Simulation summary

Within HSE06@PBE, a rutile HfO2(0 0 1) slab (6.4 Å film) is found to have an electron affinity of 1.82 eV. In the lab, HfO2 (phase not stated) shows an electron affinity of 2.7 eV.
Within PBE, a (110) film of Na2Te (about 8 Å thick) is found to have an ionization potential of 4.56 eV.